Calculated properties

crystal	symmetry	functional	result
Ti4MoCu	P4/mmm	r2SCAN meta-GGA	electrons per atom (filled shells, Ti 3d) 2.9; band centre from the Fermi level (filled shells, Ti 3d) -1.28 eV; electrons per atom (filled shells, Mo 4d) 5.6; band centre from the Fermi level (filled shells, Mo 4d) -1.89 eV; electrons per atom (filled shells, Cu 3d) 9.6; band centre from the Fermi level (filled shells, Cu 3d) -3.54 eV
monoclinic Ta2WMo8	C2/m	r2SCAN meta-GGA	electrons per atom (filled shells, Ta 5d) 3.9; band centre from the Fermi level (filled shells, Ta 5d) -2.42 eV; electrons per atom (filled shells, W 5d) 4.8; band centre from the Fermi level (filled shells, W 5d) -2.93 eV; electrons per atom (filled shells, Mo 4d) 5.2; band centre from the Fermi level (filled shells, Mo 4d) -2.73 eV
monoclinic RbMnPO4	P21	r²SCAN+U	electrons per atom (filled shells, O 2p) 5.1; band centre from the valence band top (filled shells, O 2p) -3.75 eV
La2NiIr4Sn3	P-4m2	r2SCAN meta-GGA	electrons per atom (filled shells, Ir 5d) 8.2; band centre from the Fermi level (filled shells, Ir 5d) -2.58 eV; electrons per atom (filled shells, Sn 5s) 1.3; band centre from the Fermi level (filled shells, Sn 5s) -8.24 eV; electrons per atom (filled shells, Sn 5p) 2.7; band centre from the Fermi level (filled shells, Sn 5p) -3.57 eV
tetragonal Sr2ZrRh4Sb3	P-4m2	r2SCAN meta-GGA	electrons per atom (filled shells, Zr 4d) 3.0; band centre from the Fermi level (filled shells, Zr 4d) -2.50 eV; electrons per atom (filled shells, Rh 4d) 8.6; band centre from the Fermi level (filled shells, Rh 4d) -2.63 eV; electrons per atom (filled shells, Sb 5s) 1.6; band centre from the Fermi level (filled shells, Sb 5s) -10.27 eV
tetragonal Sr2MgRh2	P4/mbm	r2SCAN meta-GGA	electrons per atom (filled shells, Rh 4d) 8.9; band centre from the Fermi level (filled shells, Rh 4d) -1.58 eV
orthorhombic HfTi12Sn3	Pmmm	r2SCAN meta-GGA	electrons per atom (filled shells, Sn 5p) 3.4; band centre from the Fermi level (filled shells, Sn 5p) -3.05 eV
KYbSe2	R-3m	r²SCAN+rVV10	electrons per atom (filled shells, K 3p) 6.0; band centre from the Fermi level (filled shells, K 3p) -13.22 eV; electrons per atom (filled shells, Yb 5d) 1.9; electrons per atom (filled shells, Yb 4f) 13.3; band centre from the Fermi level (filled shells, Yb 4f) -1.54 eV; electrons per atom (filled shells, Se 4p) 4.8